DFT results

- Ga vacancy near the GaN(1-100)/SiO2 interface, 1.5 Å into the GaN from interface 2, at a site bonded to 4 N: r2SCAN (remark: one site in one model; the same calculation in HSE06 missed its lab check) U_eff = E(q+1) + E(q−1) − 2E(q) at q = -1 0.45 eV
- In on Al's site near the interface of Al2O3 on As-terminated In0.5Ga0.5As(001), 0.4 Å into the amorphous Al2O3 from interface 1, the upper As-terminated (001) face of In0.5Ga0.5As against Al2O3, at a site bonded to 4 O: r2SCAN (remark: one site in one model; includes a wider rearrangement of the stack; not converged with the cell's size; the same calculation in HSE06 missed its lab check) U_eff = E(q+1) + E(q−1) − 2E(q) at q = -1 -0.44 eV
- an O vacancy near the interface of SiO2 on the polar faces of Al0.25Ga0.75N, 1.8 Å into the amorphous SiO2 from interface 2, the N face, (000-1), of Al0.25Ga0.75N against SiO2, at a site bonded to 1 Ga + 1 Si: HISS (remark: one site in one model; the defect moves or rebonds away from this site; not converged with the cell's size; the same calculation in HSE06 missed its lab check) U_eff = E(q+1) + E(q−1) − 2E(q) at q = +1 -1.84 eV
- N on O's site near the interface of amorphous Al2O3 on amorphous InGaZnO4, 2.6 Å into the amorphous Al2O3 from interface 2, at a site bonded to 2 Al: HISS (remark: one site in one model; its depth differs with its charge; the same calculation in HSE06 missed its lab check) U_eff = E(q+1) + E(q−1) − 2E(q) at q = 0 1.02 eV
- regular O atom (as a self-trapping site) near the interface of amorphous HfO2 on amorphous InGaZn4O7, 3.7 Å into the amorphous HfO2 from interface 1, at a site bonded to 2 Hf: TASK (remark: one site in one model; the same calculation in HSE06 missed its lab check) U_eff = E(q+1) + E(q−1) − 2E(q) at q = +1 0.06 eV
- Cu on Si's site near the interface of pseudomorphic Si0.75Ge0.25 on Si(001), 2.0 Å into the Si from interface 1, at a site bonded to 4 Si: HISS (remark: one site in one model) U_eff = E(q+1) + E(q−1) − 2E(q) at q = 0 0.45 eV, U_eff = E(q+1) + E(q−1) − 2E(q) at q = -1 0.46 eV, U_eff = E(q+1) + E(q−1) − 2E(q) at q = -2 0.50 eV
- an O vacancy near the interface of amorphous ZrO2 on amorphous Al2O3, 0.1 Å into the amorphous Al2O3 from interface 1, at a site bonded to 2 Al + 1 Zr: TASK (remark: one site in one model; the same calculation in HSE06 missed its lab check) U_eff = E(q+1) + E(q−1) − 2E(q) at q = 0 1.40 eV, U_eff = E(q+1) + E(q−1) − 2E(q) at q = -1 0.60 eV
- near-interfacial Fe_i defect in the SiO2-on-Si(001) structure (model #2), 1.5 Å into the Si from interface 1, bonded to 4 O at charge +2, bonded to 6 Si at charge -2: HISS (remark: one site in one model; includes a wider rearrangement of the stack; the defect moves or rebonds away from this site; a charge may be bound only by the small cell) U_eff = E(q+1) + E(q−1) − 2E(q) at q = 0 0.44 eV
- O vacancy near the interface of SiO2 on Si3N4 (model 2), 2.2 Å into the amorphous SiO2 from interface 1, at a site bonded to 2 Si: TASK (remark: one site in one model; the same calculation in HSE06 missed its lab check) U_eff = E(q+1) + E(q−1) − 2E(q) at q = +1 -0.38 eV, U_eff = E(q+1) + E(q−1) − 2E(q) at q = 0 4.67 eV
- C vacancy near the SiO2/4H-SiC(11-20) interface, 6.9 Å into the 4H-SiC from interface 1, at a site bonded to 4 Si: TASK (remark: one site in one model; the same calculation in HSE06 missed its lab check) U_eff = E(q+1) + E(q−1) − 2E(q) at q = +1 0.04 eV, U_eff = E(q+1) + E(q−1) − 2E(q) at q = 0 1.27 eV, U_eff = E(q+1) + E(q−1) − 2E(q) at q = -1 -0.28 eV
- W_Hf near the a-HfO2/monolayer WSe2 interface, 3.4 Å into the amorphous HfO2 from interface 1, at a site bonded to 6 O: r2SCAN+rVV10 (remark: one site in one model; the same calculation in HSE06 missed its lab check) U_eff = E(q+1) + E(q−1) − 2E(q) at q = +1 0.66 eV, U_eff = E(q+1) + E(q−1) − 2E(q) at q = 0 0.66 eV
- H interstitial at Si3N4/polar Al0.25Ga0.75N interfaces, 5.7 Å into the amorphous Si3N4 from interface 2, the N face, (000-1), of Al0.25Ga0.75N against Si3N4, bonded to 1 N at charge +1, bonded to 1 Si at charge -1: r2SCAN (remark: one site in one model; its rebonding leaves an atom further out short of a bond; the defect moves or rebonds away from this site; the H stays a proton, with its electrons on the stack's own atoms; its depth differs with its charge; the same calculation in HSE06 missed its lab check) U_eff = E(q+1) + E(q−1) − 2E(q) at q = 0 -3.53 eV
- interstitial O near the a-HfO2/a-SiO2 interface, 6.0 Å into the amorphous HfO2 from interface 1, bonded to 2 O at charge +2, bonded to 3 Hf at charge -2: HISS (remark: one site in one model; the same calculation in HSE06 missed its lab check) U_eff = E(q+1) + E(q−1) − 2E(q) at q = +1 0.11 eV
- V_Al near the Al0.5Ga0.5N/GaN(0001) interface, with the Al0.5Ga0.5N pseudomorphic, 1.0 Å into the Al0.5Ga0.5N from interface 2, the N face, (000-1), of GaN against Al0.5Ga0.5N, at a site bonded to 4 N: HISS (remark: one site in one model; the defect moves or rebonds away from this site; not converged with the cell's size; the same calculation in HSE06 missed its lab check) U_eff = E(q+1) + E(q−1) − 2E(q) at q = +3 0.90 eV
- In vacancy near the interface of Al2O3 on an In-terminated InP(001) surface, 0.2 Å into the InP from interface 1, the upper cation-terminated (001) face of InP against Al2O3, at a site bonded to 3 O + 2 P: HISS (remark: one site in one model; the defect moves or rebonds away from this site; includes a wider rearrangement of the stack; the same calculation in HSE06 missed its lab check) U_eff = E(q+1) + E(q−1) − 2E(q) at q = +2 -1.75 eV, U_eff = E(q+1) + E(q−1) − 2E(q) at q = +1 3.25 eV
- near-interface oxygen interstitial in a-SiO2/ML-MoS2, 7.8 Å into the amorphous SiO2 from interface 2, bonded to 1 O + 1 Si at charge 0, bonded to 2 Si at charge -2: TASK (remark: one site in one model; the same calculation in HSE06 missed its lab check) U_eff = E(q+1) + E(q−1) − 2E(q) at q = -1 -0.86 eV